Calculated properties

With r²SCAN, we obtain for ordered Na0.5Li0.5NbSe2 in P-3m1, #164 a valence-band hole effective mass within the ab plane of 0.71 mₑ and a m*h,∥c of 0.67 mₑ.
With HSE06, we obtain for pyrargyrite Ag3SbS3 a calculated electronic band gap of 1.6 eV. As measured, Ag3SbS3 (R3c) has a band gap of 1.9 eV (approximate).
With r²SCAN+U, we obtain for Li2Mn3CrO8 in C2/m a fully spin-polarised energy range at the top of the valence band of 0.79 eV and a conduction band edge splitting ΔEc between spin channels of 0.75 eV.
With HSE06, we obtain for ordered Cd0.75Zn0.25Te in P-43m, #215 a calculated smallest valence-to-conduction band separation at the same k-point of 1.71 eV, a calculated SOC-corrected band gap of 1.41 eV and a calculated spin-orbit-corrected direct band-gap energy of 1.41 eV.
Calculations on Sc2Ga in P63/mmc, #194 with r²SCAN (remark: metallic, and in good metals electrons carry most of the heat) yield a Pugh ratio (K/G) of 1.68, a longitudinal sound velocity of 5.65 km s⁻¹, a shear-wave speed cs of 3.25 km s⁻¹, a vm of 3.61 km s⁻¹, a ΘD of 394 K and a κph,min of 0.91 W/(m·K).
With r²SCAN+U, we obtain for U2O(PO4)2 in Cmce an O 2p electron count per atom (filled states) of 4.8 and an O 2p-band center vs. VBM (occupied states) of -4.50 eV.
Calculations on NaCePdSe3 in P21/m, #11 with r²SCAN+rVV10 yield a cell volume per atom of 25 Å^3/atom.
With r²SCAN+rVV10, we obtain for HgSiSe2 in I4/mcm, #140 a cell volume per atom of 29 Å^3/atom.
With r²SCAN, we obtain for Cs2ZrTe3O12 in R-3m, #166 an average Bader charge of Cs of 0.91 e, an average Bader charge of Zr of 2.73 e, an average Bader charge of Te of 3.52 e and an average Bader charge of O of -1.26 e.
Calculations on Sc3AuC in Pm-3m with r²SCAN yield a calculated electronic band gap of 0.0 eV.
With r²SCAN, we obtain for Pd3InSb2 in Cmcm an imaginary part of the interband dielectric function at 0.5 eV of 96, an imaginary part of the interband dielectric function at 0.75 eV of 51, an imaginary part of the interband dielectric function at 1 eV of 39, an imaginary part of the interband dielectric function at 1.25 eV of 32, an imaginary part of the interband dielectric function at 1.5 eV of 23 and an imaginary part of the interband dielectric function at 2 eV of 15.
With r²SCAN, we obtain for Tb3Ni19B10 in C2/m a terbium 5d density of states at the Fermi energy per eV per terbium atom of 0.33, a nickel 3d density of states at the Fermi energy per eV per nickel atom of 0.60 and a boron 2p density of states at the Fermi energy per eV per boron atom of 0.28.